Calculated properties

indium gallium aluminum antimonide (InGa2AlSb4) [C2, no. 5] by r2SCAN → unit-cell parameter a 8.848 Å, b-axis length 12.46 Å, length of lattice vector c 6.258 Å, D_calc 5.229 g/cm3, mean nearest-neighbour distance 2.681 Å
AsGa4N2Sb [P-4m2, no. 115] by r2SCAN → unit-cell parameter a 3.641 Å, length of lattice vector c 10.67 Å, D_calc 5.914 g/cm3, mean nearest-neighbour distance 2.168 Å